Within PET-OMat-S (machine-learned potential), the (101) surface of BaFe2Si2 (barium iron silicide) [I4/mmm] (15.2 Å thin film) is found to have a γ_surf of 1.13 J/m².

Within DFT-PBEsol, the (100) surface of K2MgSnTe4 (potassium magnesium tin telluride) [I-42m] (8.6 Å thin film) is found to have a γ_surf of 0.20 J/m².

Within PET-OMat-S (machine-learned potential), the (001) surface of LaNiAu2 intermetallic [Cmcm] (11.2 Å thin film) is found to have a γ_surf of 1.04 J/m².

Within r2SCAN+D3(BJ), Ti3Nb3GeSi2(10-10) [P-62m] (11.8 Å thin film) is found to have a γ_surf of 3.08 J/m².

Within r2SCAN-L, the (11-20) surface of Na4AgI5 (sodium silver iodide) [R-3m] (4.5 Å thin film) (remark: doubtful: it includes the strain energy of another functional's geometry) is found to have a γ_surf of 0.18 J/m².

SrRu2GeAs(100) [I4mm] (6.3 Å thin film) was studied in MS-PBEl (remark: doubtful: it includes the strain energy of another functional's geometry), where its γ_surf equals 1.60 J/m².

The (110) surface of Ti3TaRu2 [P4/mmm] (4.3 Å film) was studied in r2SCAN+SOC, where its γ_surf equals 2.39 J/m².

The (110) surface of NbCo2Cu intermetallic [Fm-3m] (8.2 Å thin film) was studied in DFT-HSE06 (remark: doubtful: it includes the strain energy of another functional's geometry), where its γ_surf equals 2.73 J/m².

Within WC, the (100) surface of CsAlSe2 (cesium aluminum selenide) [C2/c] (10.6 Å thin film) (remark: doubtful: it includes the strain energy of another functional's geometry) is found to have a γ_surf of 0.17 J/m².

The (100) surface of FePt3Ga intermetallic [C2/c] (6.5 Å thin film) was studied in DFT-r2SCAN, where its γ_surf equals 1.53 J/m².

Within MACE-MPA-0 (machine-learned potential), the (110) surface of Y2CuGa [P4/mmm] (9.7 Å film) is found to have a γ_surf of 1.01 J/m².

The (010) surface of YScInN3 (yttrium scandium indium nitride) [Pmmn] (4.7 Å thin film) was studied in PET-OMat-S (machine-learned potential), where its γ_surf equals 0.80 J/m².

Within vdW-DF, the (11-20) surface of YGaN2 (yttrium gallium nitride) [P3m1] (7.0 Å thin film) (remark: doubtful: it includes the strain energy of another functional's geometry) is found to have a γ_surf of 0.92 J/m².

Within DFT-r2SCAN, the (110) surface of MgSc3Fe2 intermetallic [P4/mmm] (4.4 Å thin film) is found to have a γ_surf of 1.44 J/m².

Within HSE12s, the (100) surface of Hf2Ta3VC6 (hafnium tantalum vanadium carbide) [C2/m] (9.4 Å thin film) (remark: doubtful: it includes the strain energy of another functional's geometry) is found to have a γ_surf of 3.83 J/m².

Within MACE-MPA-0+D3(BJ) (machine-learned potential), the (100) surface of InGaAl3P5 [Imm2] (7.8 Å film) is found to have a γ_surf of 0.98 J/m².

The (11-20) surface of LiTaO2 (lithium tantalum oxide) [P63/mmc] (7.2 Å thin film) was studied in DFT-PBEsol, where its γ_surf equals 2.47 J/m².

Within DFT-HSE06, the (010) surface of LaYNiCu intermetallic [Amm2] (11.3 Å thin film) (remark: doubtful: it includes the strain energy of another functional's geometry) is found to have a γ_surf of 1.05 J/m².

The (100) surface of RhPtNi2 intermetallic [I-4m2] (3.6 Å thin film) was studied in optB88-vdW (remark: doubtful: it includes the strain energy of another functional's geometry), where its γ_surf equals 2.41 J/m².

Within r2SCAN+SOC, ruthenium monoboride(100) [Immm] (5.8 Å thin film) (remark: doubtful: it includes the strain energy of another functional's geometry) is found to have a γ_surf of 2.72 J/m².

Within DFT (LDA), magnesium dicarbide(110) [P42/mnm] (8.3 Å thin film) (remark: doubtful: it includes the strain energy of another functional's geometry) is found to have a γ_surf of 0.94 J/m².

Within SG4, the (10-10) surface of AgGa3Al intermetallic [P63mc] (10.2 Å thin film) (remark: doubtful: it includes the strain energy of another functional's geometry) is found to have a γ_surf of 0.87 J/m².

Within SG4, BaTeS3(001) [Pnma] (16.5 Å thin film) (remark: doubtful: it includes the strain energy of another functional's geometry) is found to have a γ_surf of 0.23 J/m².

Within DFT-PBEsol, ordered Ge0.75Si0.25C(010) [Cm] (16.3 Å thin film) is found to have a γ_surf of 0.86 J/m².